[transition-state theory on optB88-vdW//r2SCAN+rVV10] amorphous SiO2 film surface with an areal OH density of 4.1/nm², reaction O-[C3H9Si]* + HfCp2Cl2 → O-Hf(C5H5)2Cl* + [C3H9Si]Cl (HfCp2Cl2 = dichlorobis(cyclopentadienyl)hafnium) at a full inhibitor layer of (dimethylamino)trimethylsilane (bound by SiMe3(NMe2) + H* → SiC3H9* + C2H7N; 2.8 per nm²), less one molecule per cell,, 1.45 nm² cell, gas at 10 Pa (remark: not checked against measurements; a higher saddle may lie on the way; one patch of a glass that a learned potential made; the slab has a lower form; with estimated vibrations): base-10 logarithm of the per-site net rate in s⁻¹ at 150 °C, assuming no competing reactions = -26.7, base-10 logarithm of the per-site net rate in s⁻¹ at 250 °C, assuming no competing reactions = -22.0, base-10 logarithm of the per-site net rate in s⁻¹ at 350 °C, assuming no competing reactions = -18.8
[transition-state theory on r2SCAN+rVV10] amorphous Al2O3 film surface with an areal OH density of 7.2/nm², reaction CH3S* + H2 → MeSH + H* at a full inhibitor layer of methanethiol (bound by MeSH + OH* → CH3S* + H2O; 4.5 per nm²), 1.11 nm² cell, gas at 10 Pa (remark: this method missed its lab check on layers' densities and losses; one patch of a glass that a learned potential made; the slab has a lower form): base-10 logarithm of the per-site net rate in s⁻¹ at 150 °C, assuming no competing reactions = -15.1, base-10 logarithm of the per-site net rate in s⁻¹ at 250 °C, assuming no competing reactions = -11.8, base-10 logarithm of the per-site net rate in s⁻¹ at 350 °C, assuming no competing reactions = -9.5, base-10 logarithm of the per-site net rate in s⁻¹ at 450 °C, assuming no competing reactions = -7.8
[transition-state theory on r2SCAN+rVV10] bare Ru(0001), reaction Ru(dmbd)(CO)3 → Ru(dmbd)(CO)2* + CO* (Ru(dmbd)(CO)3 = tricarbonyl(2,3-dimethylbutadiene)ruthenium) at a full inhibitor layer of butylphosphonic acid (bound by BuPO3H2 → PC4H10O3* + ½ H2; 5.7 per nm²), 1.57 nm² cell, gas at 10 Pa (remark: not checked against measurements; a surface atom is drawn up, over an unknown barrier; from a constrained structure, not a true saddle; includes a rearrangement of the surface; other bonds change too; the final products' energy is unknown; the reference layer relaxed to a lower form; the top may be a constrained point on the way into the layer; with estimated vibrations): base-10 logarithm of the per-site net rate in s⁻¹ at 150 °C, assuming no competing reactions = -71.8, base-10 logarithm of the per-site net rate in s⁻¹ at 250 °C, assuming no competing reactions = -58.6, base-10 logarithm of the per-site net rate in s⁻¹ at 350 °C, assuming no competing reactions = -49.6
[transition-state theory on optB88-vdW//r2SCAN+rVV10] amorphous Si3N4 surface with 4.3 NH2 nm⁻² and 4.3 NH nm⁻², reaction [C2H3O2]* + RuCp2 → C5H5* + [C2H3O2]Ru(C5H5) (RuCp2 = bis(cyclopentadienyl)ruthenium) at a full inhibitor layer of acetic acid (bound by AcOH + NH2* → C2H3O2* + NH3; 4.3 per nm²), 1.16 nm² cell, gas at 10 Pa (remark: not checked against measurements; from a constrained structure, not a true saddle; its edge-sharing tetrahedra may be unusually reactive; one patch of a glass that a learned potential made; the final products' energy is unknown; the slab has a lower form; with estimated vibrations): base-10 logarithm of the per-site net rate in s⁻¹ at 150 °C, assuming no competing reactions = -46.6, base-10 logarithm of the per-site net rate in s⁻¹ at 250 °C, assuming no competing reactions = -37.8, base-10 logarithm of the per-site net rate in s⁻¹ at 350 °C, assuming no competing reactions = -31.8